First-principles data

[r²SCAN] silicon segregated at the Ru(0001)∥TiN(001) coincidence interface, solute occupying the most compressed Ru site, one per 1.01 nm², surface cells matched 16:11, rotated by 4.3°, TiN strained 3.1% and -0.2% (remark: not checked against measurements; an idealized interface, with no sites tried inside the TiN): segregation energy from substitutional solution in bulk ruthenium (negative when the solute is bound) = -0.59 eV
[r²SCAN] Ar at the (10-11)[1-210] symmetric tilt grain boundary of hcp Ru, on the Ru site under the strongest compression, 1 solute/0.66 nm² (remark: this method missed its lab check): segregation energy from substitutional solution in bulk ruthenium (negative when the solute is bound) = -0.48 eV